Computed values

| crystal | symmetry | system | functional | remark | ΔEf [eV] |
|---|---|---|---|---|---|
| Ge7C | No. 164 | neutral missing germanium atom (VGe) (site 5 of 7), supercell of 48 atoms, under germanium-rich conditions | TPSS | doubtful: it includes the strain energy of another functional's geometry | 0.84 |